Simulation summary

## MgBe₃Cd₂Se₆ (P1)
HSE results
E_form: -0.90 eV/atom